Computed values

PET-OMAD-S (machine-learned potential) gives W substituting for Ta in K3HfTa2O9 (space group P-3m1) (1 in 6) a ΔE_sub of 0.04 eV.
r2SCAN+SOC predicts that Y substituting for Ta in Ba3Ta2O7 (space group I4/mmm) (1 in 4) (remark: doubtful: it includes the strain energy of another functional's geometry) has a ΔE_sub of -2.94 eV.